Computed values

[HSE06] monoclinic hafnium(IV) oxide in P21/c, (Lu_Hf–S_O) defect complex, charge 0, spin 1/2, on the O site with 3 Hf at a mean 2.08 Å, about C1 symmetry, nucleus: S with 2 O at 2.35 to 2.57 Å, 3 Hf at 2.44 to 2.76 Å and 1 Lu at 2.89 Å, part of the defect and with the most spin (remark: this charge is never the stable one; the isotropic part lacks core polarization): isotropic ³³S hyperfine coupling a = 29.2 MHz, axial ³³S hyperfine coupling b (A∥ = a + 2b) = 60.2 MHz
[r2SCAN+rVV10//rev-vdW-DF2] Al(CH3)2Cl* dissociation to Al(CH3)2* and Cl* on the Al/Co-terminated CoAl(110) surface at a preadsorbed PF3 coverage of 3.3 nm⁻², supercell area of 0.91 nm² (remark: the same calculation in rev-vdW-DF2 missed its lab check on clean surfaces' barriers; the energy of spin polarization is rev-vdW-DF2's; the saddle is mainly another motion than the bond's breaking; the slab's lower magnetic state isn't used; the clean surface's value is doubtful): energy of the transition state less that on the clean surface, both relative to the gas = 0.33 eV